Computed values

BaAl2Sn2 (P4/nmm), (100) surface, 5.1 Å film
functional: HSE06
workfunction: 3.84 eV

CsTe₄ (#14), Cl substitutional on Te (site 3 of 4), 1 in 32
functional: r2SCAN
lattice parameter a: 7.973 Å
b-axis length: 7.391 Å
c-axis lattice parameter: 14.39 Å
per-atom volume change ΔV/V_0: -0.502 %

Ag₅In₄ (001) (#2), 8.8 Å film
functional: LDA
remark: doubtful: it includes the strain energy of another functional's geometry
γ_surf: 0.86 J/m^2

AlO₄W (#12), P substitutional on O (site 3 of 3), 1 in 24
functional: PBEsol
remark: doubtful: the moment doesn't fit the electron count, so bands are partly filled on this k-mesh
total spin magnetic moment of the cell: 0.695 μB
maximum site-projected spin moment: 0.135 μB

N₅Ti₂VZr₂ (#166), neutral Ti-site vacancy, 40-atom cell, from the pure elements
functional: LDA
remark: doubtful: it includes the strain energy of another functional's geometry
E_form: 4.19 eV

AsCdCs (100) (#129), 6.9 Å film
functional: PBEsol
electron affinity: 2.75 eV

As₄Ga₃In₅P₄ (#160)
functional: r2SCAN
lattice parameter a: 4.129 Å
c-axis lattice parameter: 81.23 Å

Ga₂InP₂Sb (010) (#8), 6.2 Å film
functional: r²SCAN+D4+SOC
remark: doubtful: it includes the strain energy of another functional's geometry
γ_surf: 0.81 J/m^2

Ag2HgGeTe4 (I-4), Al substituting for Hg, 1 in 4
functional: HSE06
theoretical largest spacing between adjacent energy levels near the Fermi level: 0.440 eV
theoretical E_LUMO − E_HOMO: 0.000 eV

Ta₅W₄Zn (101) (#123), 6.3 Å film
functional: HSE06
remark: doubtful: it includes the strain energy of another functional's geometry
γ_surf: 3.58 J/m^2

AlPd₆Sn₂ (101̄0) (#189), 12.1 Å film
functional: HSE06
workfunction: 4.62 eV

Au4InSb (P2/c), neutral In-on-Au antisite (site 2 of 2), 24-atom cell, from the pure elements
functional: LDA
remark: doubtful: it includes the strain energy of another functional's geometry
E_form: -0.36 eV